DFT results

crystal; system; theory; remark; indium-115 isotropic HFC constant [MHz]; b(¹¹⁵In) (A∥ = a + 2b) [MHz]
c-In2O3; Ti–O defect pair (Ti_In–O_i), charge 0, spin 1/2, on the In site with 6 O at a mean 2.19 Å, about C1 symmetry, nucleus: In with 6 O at 2.13 to 2.21 Å, 2.15 Å from the atom with the most spin; PBEsol on HSE06 geometries; "this charge is never the stable one; the isotropic part lacks core polarization"; -28.8; -0.66